DFT results

r²SCAN gives AlCo6Rh (space group P-6m2) a calculated bandgap energy of 0.0 eV.